Calculated properties

## GaTi2C (space group R3m, no. 160)
DFT (PBEsol) results
bulk modulus: 149 GPa

## VCsOCl4 (space group C2, no. 5)
mBEEF results
volume: 29 Å³/atom

## AlSc5N6 (space group P2/m, no. 10)
hybrid DFT (HSE06) results
calculated band gap: 1.2 eV

## V2WTi2 (space group R-3m)
DFT (PBEsol) results
remark: without LO-TO splitting
top optical phonon: 258 cm-1

## Ni4Zn3Al (space group I4/mmm)
SevenNet-0 (machine-learned potential) results
remark: without LO-TO splitting
top optical phonon: 297 cm-1

## MoK2F5 (space group P4/mmm, no. 123)
hybrid DFT (HSE06) results
remark: not the ground state; doubtful: two programs disagree under PBEsol
mean distance to the nearest neighbour: 2.271 Å
lattice constant c: 4.078 Å
mean distance from the K site to its 10 nearest neighbours: 3.020 Å

## Ga2Al2N3As (space group Pm)
DFT (r2SCAN) results
mean distance from Ga to its 2 nearest neighbours: 1.960 Å

## MoNbTiGe (space group P4mm, no. 99)
AM05 results
volume: 16 Å³/atom

## LiRbO (space group F-43m, no. 216)
DFT-LDA results
energy of formation: -1.1 eV/atom

## NaSrAlH6 (space group F-43m)
DFT (r2SCAN) results
calculated band gap: 3.2 eV

## AgAl2O3Br (space group Cm), on the lattice of AgAl2O3I
DFT (r2SCAN) results
calculated smallest direct gap: 1.485 eV

## PtRhIrTi (space group Pmmm, no. 47)
DFT (PBEsol) results
transverse speed of sound in a polycrystal: 3.320 km/s
elastic Debye temperature: 453.8 K